Simulation summary

SmPd5As (P4/mmm)
functional: DFT-PBE
ρ: 10.18 g/cm3
formation energy with respect to competing phases: -19 meV per atom
DOS at E_F: 0.40 per eV per atom

K3Co5S9 (Cm)
functional: DFT-r2SCAN
ρ: 3.70 g/cm3
formation energy with respect to competing phases: 113 meV per atom
cohesive energy: 3.74 eV/atom